DFT results

Fe5Co2 (#12) by PBEsol => lattice constant a 16.12 Å, lattice constant b 3.961 Å, lattice constant c 2.432 Å, density 8.538 g/cm³, mean distance to the nearest neighbour 2.410 Å, β of the conventional cell 96.00 °
β-Li3Sb by PBEsol => lattice constant a 6.492 Å, density 3.461 g/cm³, mean distance to the nearest neighbour 2.811 Å, shortest distance between two atoms 2.811 Å [experiment: a = 6.572 Å (β, BiF3 type), density 3.29 g/cm³ (β)]
Se (#5) by PBE (remark: doubtful) => lattice constant a 7.714 Å, lattice constant b 4.450 Å
TaNbC2 (#166), C-site B, 1-in-14 replacement by PBEsol => lattice constant a 3.149 Å, lattice constant c 15.43 Å, mean distance from the doped site to its 6 nearest neighbours 2.246 Å, change in volume per atom 0.570 %